With r2SCAN, we obtain for Ba3P3O10Br (space group P212121) a Br 4p orbital occupancy per atom of 5.8 and a centroid of the occupied Br 4p PDOS (E_VBM = 0) of -0.46 eV.
With r2SCAN+rVV10, we obtain for Au2GaBr6 (space group C2/c) an Au 5d orbital occupancy per atom of 9.6, a barycentre of the filled part of the Au 5d band referenced to the Fermi energy of -3.39 eV, a Ga 4s orbital occupancy per atom of 1.0, a barycentre of the filled part of the Ga 4s band referenced to the Fermi energy of -8.80 eV, a Ga 4p orbital occupancy per atom of 1.6 and a Br 4p orbital occupancy per atom of 5.3.
With r2SCAN, we obtain for FePd6Pt2 (space group P42/mnm) a Fe 3d orbital occupancy per atom of 6.3, a barycentre of the filled part of the Fe 3d band referenced to the Fermi energy of -4.05 eV, a Pd 4d orbital occupancy per atom of 9.3, a barycentre of the filled part of the Pd 4d band referenced to the Fermi energy of -2.80 eV, a Pt 5d orbital occupancy per atom of 9.0 and a barycentre of the filled part of the Pt 5d band referenced to the Fermi energy of -3.11 eV.
Calculations on La14Ru3Pt6 (space group P3m1) with r2SCAN yield a Pt 5d orbital occupancy per atom of 8.9 and a barycentre of the filled part of the Pt 5d band referenced to the Fermi energy of -3.54 eV.